First-principles data

| formula | space group | method | heat of formation [eV/atom] |
|---|---|---|---|
| Y3Zn2In | No. 123 | LDA | -0.47 |